{"compound": "Si2N2O", "space_group": "Cmc21", "system": "F on O's site next to a vacancy of Si, charge -1, spin 1, about C1 symmetry, nucleus: N with 2 Si at 1.64 to 1.65 Å, 3.1 Å from the atom with the most spin", "method": "r²SCAN on HSE06 geometries", "remark": "in a test radical the isotropic part was over 25% off the all-electron value", "isotropic hyperfine parameter A_iso of ¹⁴N [MHz]": 27.7, "¹⁴N dipolar HFCC A_dip (A∥ = A_iso + 2A_dip) [MHz]": 4.51}
{"compound": "beta-silicon nitride", "space_group": "P6₃/m, no. 176", "system": "C_Si-V_N pair, charge 0, spin 1/2, on the N site with 3 Si at a mean 1.73 Å, about Cs symmetry, nucleus: N with 1 C at 1.45 Å and 2 Si at 1.76 Å, 1.45 Å from the atom with the most spin", "method": "DD-PBE0 on HSE06 geometries", "isotropic hyperfine parameter A_iso of ¹⁴N [MHz]": 20.2, "¹⁴N dipolar HFCC A_dip (A∥ = A_iso + 2A_dip) [MHz]": 4.36, "spin-up minus spin-down electron count in the atom's Voronoi cell [electrons]": 0.087}
{"compound": "wurtzite AlN", "space_group": "P63mc", "system": "vacancy of Al next to interstitial H, charge -1, spin 1/2, about Cs symmetry, nucleus: N with 4 Al at 1.89 to 1.93 Å, 2.87 Å from the atom with the most spin, mean of 2 alike", "method": "PBEsol on HSE06 geometries", "isotropic hyperfine parameter A_iso of ¹⁴N [MHz]": 2.81, "¹⁴N dipolar HFCC A_dip (A∥ = A_iso + 2A_dip) [MHz]": 2.04, "¹⁴N NQCC [MHz]": 0.12, "spin-up minus spin-down electron count in the atom's Voronoi cell [electrons]": 0.038}
{"compound": "gallium(III) nitride (GaN)", "system": "Co_Ga center, charge 0, spin 2, about Cs symmetry, nucleus: N with 1 Co at 1.94 Å and 3 Ga at 1.94 to 1.96 Å, 1.94 Å from the atom with the most spin", "method": "PBEsol on HSE06 geometries", "remark": "not a gapped ground state in this method", "isotropic hyperfine parameter A_iso of ¹⁴N [MHz]": 5.76, "¹⁴N dipolar HFCC A_dip (A∥ = A_iso + 2A_dip) [MHz]": 1.49, "¹⁴N NQCC [MHz]": -0.42, "spin-up minus spin-down electron count in the atom's Voronoi cell [electrons]": 0.225}